First-principles data

Q: What does r2SCAN ΔSCF on r2SCAN+rVV10 geometries give for an I atom (in I3Si; bonded to Si) of reacted SiI4 (split into I3Si (on Ti) and I (on Ti)) on bare TiN(100) (coverage 0.86 per nm²) (remark: not checked against measurements; other products may be lower)?
A: The I 3d5/2 BE shift, initial-state part (adsorbate-free surface WF added, reference: I bonded to Si in gas-phase SiI₄) is -1.84 eV.